First-principles data

Within LDA, trigonal GeSnS2Te2 in P3m1, no. 156 is found to have a N(E) within ~0.2 eV of E_F of 0.424 states/eV per atom.
Within PBEsol, tetragonal PdNbGe in I4mm, no. 107 is found to have a lowest ω_opt(Γ) (< 0 if imaginary) of 121.2 cm^-1.
trigonal Zr3Hf2N4 in P-3m1, no. 164 was studied in HSE06, where its computed band gap E_g equals 0.0 eV.
Within r2SCAN, cubic VAlSr2O6 in Fm-3m, no. 225 is found to have a compression modulus of 191 GPa.
PbMgZn2Se2Te2 in Cm (on the lattice of PbZn2CdSe2Te2) was studied in r2SCAN (remark: doubtful: this method may have relaxed the cell to another structure than the given one), where its computed band gap E_g equals 1.5 eV.
tetragonal TaTlK2Se4 in I-42m, no. 121 ((001) in-plane biaxial strain of -3.6%) was studied in r2SCAN (remark: without LO-TO splitting), where its ω_max(Γ) equals 273 cm^-1.
cubic Ir3Cr in Pm-3m, no. 221 ((110) in-plane biaxial strain of +1.5%) was studied in PBEsol, where its volume per atom equals 14 Å³/atom.
Within LDA, monoclinic Ga2SeS4 in C2/m, no. 12 is found to have an E_f of -0.5 eV/atom.
Within PBEsol, triclinic MgLiBO3 in P-1, no. 2 (same cell size and shape as LiCdBO3) (remark: without LO-TO splitting) is found to have an ω_max(Γ) of 1215 cm^-1.
rhombohedral ReCaF6 in R-3, no. 148 ((11-20) in-plane biaxial strain of -1%) was studied in PET-OMat-S (machine-learned potential), where its strain energy per atom equals 0.653 meV/atom and its mean biaxial stress (tension positive) equals -0.374 GPa.
Within HSE03, L12 Rh3Ti (remark: without LO-TO splitting) is found to have an ω_max(Γ) of 232 cm^-1.
orthorhombic MgBaS2 in Pmmn, no. 59 was studied in r2SCAN, where its volume per atom equals 26 Å³/atom.
hexagonal VZrHfN3 in P-6m2, no. 187 was studied in PBEsol, where its volume per atom equals 11 Å³/atom.
Within r2SCAN, tetragonal PdZnSrGe2 in I-4m2, no. 119 (same cell size and shape as SrMgPdGe2) is found to have an intrinsic resistivity at 300 K of 28 uOhm cm.
Within PBEsol, orthorhombic In2RuFeSc2 in Amm2, no. 38 is found to have a volume per atom of 17 Å³/atom.
Within DD-r2SCANH, GeBiTe3 in R-3 is found to have a computed minimum direct band gap of 0.907 eV.